Simulation summary

compound, space group, system, functional, remark, result
TiAl, P4/mmm, "L10 structure, in compression along [001], other stresses relaxed", PBEsol, -, σ_true (compression positive) at compressive strain ε = 0.8% 0.89 GPa; σ_true (compression positive) at compressive strain ε = 2% 2.10 GPa; σ_true (compression positive) at compressive strain ε = 4% 3.76 GPa; σ_true (compression positive) at compressive strain ε = 6% 5.45 GPa; σ_true (compression positive) at compressive strain ε = 8% 7.11 GPa; σ_true (compression positive) at compressive strain ε = 10% 8.60 GPa
OZn, "P6₃mc, #186", "wurtzite-type, compressed along [0001] with transverse and shear stresses relaxed to zero", RPBE, -, σ_true (compression positive) at compressive strain ε = 0.8% 1.09 GPa; σ_true (compression positive) at compressive strain ε = 2% 2.63 GPa; σ_true (compression positive) at compressive strain ε = 4% 4.93 GPa; σ_true (compression positive) at compressive strain ε = 6% 6.70 GPa; σ_true (compression positive) at compressive strain ε = 8% 7.95 GPa; σ_true (compression positive) at compressive strain ε = 10% 8.47 GPa
NNb, "Fm-3m, #225", [110] compression with full transverse and shear relaxation, PBEsol, "in r2SCAN the structure is unstable, or nearly so, even before it's strained", σ_true (compression positive) at compressive strain ε = 7% 17.1 GPa; σ_true (compression positive) at compressive strain ε = 8% 15.1 GPa
CoAl, Pm-3m, "in compression along [100], other stresses relaxed", r²SCAN, "run without spin, though a magnetic state lies lower at the highest stress; past the first instability in r2SCAN", σ_true (compression positive) at compressive strain ε = 8% 31.7 GPa; σ_true (compression positive) at compressive strain ε = 10% 42.6 GPa; σ_true (compression positive) at compressive strain ε = 12% 55.3 GPa; σ_true (compression positive) at compressive strain ε = 14% 69.4 GPa; σ_true (compression positive) at compressive strain ε = 16% 85.2 GPa; σ_true (compression positive) at compressive strain ε = 18% 102.6 GPa
Ru, "Fm-3m, #225", [100] compression with full transverse and shear relaxation, r²SCAN, "run without spin, though a magnetic state lies lower at the highest stress; past the first instability in r2SCAN", σ_true (compression positive) at compressive strain ε = 10% 40.4 GPa; σ_true (compression positive) at compressive strain ε = 12% 46.4 GPa; σ_true (compression positive) at compressive strain ε = 14% 48.6 GPa; σ_true (compression positive) at compressive strain ε = 14.5% 48.9 GPa; σ_true (compression positive) at compressive strain ε = 15% 48.7 GPa; σ_true (compression positive) at compressive strain ε = 15.5% 48.0 GPa
WC, P-6m2, "WC-type structure, in compression along [10-10], other stresses relaxed", PBEsol, past the first instability in r2SCAN, σ_true (compression positive) at compressive strain ε = 16% 103.0 GPa; σ_true (compression positive) at compressive strain ε = 16.5% 101.8 GPa; σ_true (compression positive) at compressive strain ε = 17% 99.9 GPa; σ_true (compression positive) at compressive strain ε = 18% 85.7 GPa